Calculated properties

LiCu3Ga4S8 (space group P-4) (reaction: uptake_O2) was studied in the RPA on a reaction (on r2SCAN's orbitals), where its energy given off on taking up O2 by the RPA equals 4.39 eV per molecule.